Simulation summary

At the r²SCAN level, BeInAlSe3S [P1] shows a static dielectric constant of 8.9. According to vdW-DF3-opt2, LaPt₂Cu₂ [P4/mmm] has a lowest optical phonon frequency at Γ (imaginary shown as negative) of 41.30 cm^-1. According to GGA-PBEsol, Al₂Ga₃Sb₂As₃ [Cm] has a longitudinal wave velocity of the polycrystalline aggregate of 4.774 km/s, an isotropic aggregate VS of 2.736 km/s, a Debye temperature from elastic wave velocities of 309.5 K and a reciprocal of the direction-averaged inverse hole effective mass of 0.110 m_0. According to rev-vdW-DF2, dinickel boride (Ni₂B) [I4/mcm] (+2% (001) biaxial strain) has a density of electronic states g(E) within roughly 0.2 eV on either side of the Fermi level of 0.672 states/eV per atom.